Computed values

We ran r²SCAN on YAgSeS (R-3m, No. 166) and found that its ratio of bulk to shear moduli (K/G) is 3.65, its longitudinal wave speed cL is 4.10 km s⁻¹, its transverse acoustic velocity is 1.84 km s⁻¹, its average sound speed v_avg is 2.07 km s⁻¹, its Debye temperature is 216 K and its minimal lattice thermal conductivity (k_min) is 0.53 W/(m·K).
We ran r2SCAN+rVV10 on U3Bi4 (I-43d, No. 220) and found that its bandgap calculated with spin–orbit coupling (SOC) is 0.00 eV.
When Ni4PtIn (F-43m) is calculated with r²SCAN, the avg. Bader vol. (Ni) is 10.9 Å³, the avg. Bader vol. (Pt) is 18.6 Å³ and the avg. Bader vol. (In) is 13.9 Å³.
When the 119Sn nuclear gamma resonance (NGR) spectrum of BaPd3Sn2 (P6/mmm, No. 191) is calculated with r²SCAN, the δIS (Sn, rel. to CaSnO3 or SnO2) is 1.77 mm/s, the nuclear quadrupole splitting of Sn is 1.03 mm/s, the Vzz at the Sn nucleus is -12.4 ×10²¹ V/m² and the (Vxx − Vyy)/Vzz at the Sn site is 0.00.
We ran r2SCAN+rVV10 on C16H28N2NiO8 (P-1, No. 2) and found that its magnetization is 0.055 T.
When GdLu3S6 (P2_1/m, No. 11) is calculated with r²SCAN, the magnetic moment per atom is 0.7 μ_B/atom.
When La2Ga3Si2 (C2/m) is calculated with r²SCAN, the enthalpy of formation is -0.5 eV per atom.
We ran r2SCAN+U on La4Mo2O11 (P42/n) and found that its B0 is 133 GPa.
When Ba2GaAsTe5 (Pnma) is calculated with r2SCAN+rVV10, the V/N is 35 Å^3/atom.
When CuCrO4 (C2/c, No. 15) is calculated with r2SCAN shifted to the HSE06 gap, the photon energy at which the direct absorption coefficient reaches 1 μm⁻¹ is 2.89 eV, the computed absorption onset relative to the band gap is 0.07 eV, the photon energy at which the direct absorption coefficient reaches 10 μm⁻¹ is 3.23 eV, the α at 589 nm (direct transitions only) is 0.00 per μm and the theoretical maximum power conversion efficiency of a 0.5 μm thick solar cell from direct absorption is 4.7 %.
When BiSc3Te2 (Immm, No. 71) is calculated with r2SCAN+rVV10, the second-order elastic constant C11 is 114 GPa, the second-order elastic constant C12 is 20.2 GPa, the second-order elastic constant C13 is 70.1 GPa, the second-order elastic constant C22 is 166 GPa, the second-order elastic constant C23 is 19.7 GPa and the second-order elastic constant C33 is 114 GPa.
We ran r²SCAN on Ni6ZnAl8 (R-3, No. 148) and found that its resistivity × MFP, worst axis is 19.6 ×10⁻¹⁶ Ω m².